DFT results

formula, symmetry, system, method, remark, result
SrFeO6I, "P312, trigonal", -, PBEsol+U+SOC, not the ground state, maximum spin magnetic moment on a single atom 4.251 μ_B; largest single-atom μ_orb (magnitude) 0.018 μ_B
Mn2Ta2O7, "C2/m, monoclinic", -, MGGAC, not the ground state, maximum spin magnetic moment on a single atom 4.575 μ_B
BiMnO3, "Pnma, orthorhombic", "(100)-oriented surface, 5.6 Å thick film", HSE06, -, maximum spin magnetic moment on a single atom 3.403 μ_B
hexagonal CsVCl3, P63/mmc, "(11-20) surface, 14.4 Å film", HSE06, not the ground state, maximum spin magnetic moment on a single atom 2.640 μ_B
FrCrSe2, "R3m, rhombohedral", "(11-20)-oriented surface, 3.9 Å thick film", r2SCAN+SOC, -, maximum spin magnetic moment on a single atom 3.252 μ_B; largest single-atom μ_orb (magnitude) 0.005 μ_B
Cs2VF6, Fm-3m, "Cr substituting for V, 1 in 4", r2SCAN, "doubtful: the run may have ended in a false, metastable or unconverged electronic or spin state", maximum spin magnetic moment on a single atom 2.221 μ_B
NiZrF6, "R-3, rhombohedral", -, r2SCAN, -, maximum spin magnetic moment on a single atom 1.782 μ_B
Bi2O2Se, "I4/mmm, tetragonal", "Si_Se, 1/5 substitution", LAK, "doubtful: differences from other cells or methods may come from unequal k-meshes, smearings or other settings", maximum spin magnetic moment on a single atom 0.375 μ_B
ε-FeSi, "P2_13, cubic", "(001)-oriented surface, 4.4 Å thick film", r2SCAN, -, maximum spin magnetic moment on a single atom 2.583 μ_B
ordered Sr0.75Ca0.25FeO3, "P4/mmm, tetragonal", "neutral V_Sr (site 2 of 3), simulation box of 40 atoms", HSE12s, -, maximum spin magnetic moment on a single atom 3.777 μ_B
Ge2OF4, "Cc, monoclinic", "neutral V_F (site 1 of 4), simulation box of 28 atoms", r2SCANh, doubtful: the result may have an error that comes from the set-up or the analysis, maximum spin magnetic moment on a single atom 0.149 μ_B
α-TeVO4, -, -, HSE12, -, maximum spin magnetic moment on a single atom 0.827 μ_B
ordered Ba0.75Sr0.25RuO3, "Pm, monoclinic", -, HSE06, -, maximum spin magnetic moment on a single atom 1.399 μ_B
Li2RuSnO6, Pnn2, "(100) surface, 9.8 Å film", HSE06, -, maximum spin magnetic moment on a single atom 1.841 μ_B
YFeF6, "Fm-3m, cubic", "(001)-oriented surface, 4.1 Å thick film", TASK, -, maximum spin magnetic moment on a single atom 4.356 μ_B
Sr6Hf6HO17, "I422, tetragonal", -, BEEF-vdW, "doubtful: the moment doesn't fit the electron count, so bands are partly filled on this k-mesh", maximum spin magnetic moment on a single atom 0.121 μ_B
Ag2PbMnCl6, "R-3, rhombohedral", "(10-10)-oriented surface, 7.7 Å thick film", r2SCAN+rVV10, doubtful: the result may have an error that comes from the set-up or the analysis, maximum spin magnetic moment on a single atom 4.501 μ_B
TiNi7, Fm-3m, "Hf substituting for Ti, 1 in 4", HISS, -, maximum spin magnetic moment on a single atom 1.205 μ_B
Mg2Sc2MnS6, -, "(110) film, about 10 Å thick (on the ordered crystal's own axes), with Te for the outermost S", PBEsol, -, maximum spin magnetic moment on a single atom 4.159 μ_B
BaMoF6, -, "slab model of the (11-20) surface, around 11 Å in thickness, indices relative to the ordered structure's axes, outermost F exchanged for Cl", r2SCAN, -, maximum spin magnetic moment on a single atom 1.265 μ_B
TlMnVCl6, P312, "(11-20) surface, 6.3 Å film", PBEsol, -, maximum spin magnetic moment on a single atom 4.245 μ_B
BaMnAs2O8, "C2/m, monoclinic", "(100)-oriented surface, 12.1 Å thick film", HSE06, not the ground state, maximum spin magnetic moment on a single atom 2.933 μ_B
NpAl3, Pm-3m, "neutral Al vacancy, 32-atom cell", r2SCAN, doubtful, maximum spin magnetic moment on a single atom 3.832 μ_B
rhombohedral HoOF, -, -, HSE03, -, maximum spin magnetic moment on a single atom 3.951 μ_B
Cs2NiBr5, I4mm, "(100) surface, 11.3 Å film", HISS, -, maximum spin magnetic moment on a single atom 1.308 μ_B
NaCrSe2, R3m, "(11-20) surface, 5.6 Å film", HSE06, -, maximum spin magnetic moment on a single atom 3.479 μ_B
HfFe4Ge6, I-42m, "(001) surface, 4.3 Å film", LDA, -, maximum spin magnetic moment on a single atom 2.289 μ_B
Tl2RuCl2Br4, C2/m, "(001) surface, 5.8 Å film", r2SCAN, -, maximum spin magnetic moment on a single atom 1.422 μ_B
Ca2MnBr6, C2/m, -, HSE06, -, maximum spin magnetic moment on a single atom 4.670 μ_B
CsMnBiCl6, "P312, trigonal", "(11-20)-oriented surface, 3.4 Å thick film", HSE06, -, maximum spin magnetic moment on a single atom 4.452 μ_B
MnHgC4N4Se4, "I-4, tetragonal", -, N12, -, maximum spin magnetic moment on a single atom 4.166 μ_B
FeAsO4, "Pmn2_1, orthorhombic", "(100)-oriented surface, 8.7 Å thick film", PBEsol+U, not the ground state, maximum spin magnetic moment on a single atom 4.169 μ_B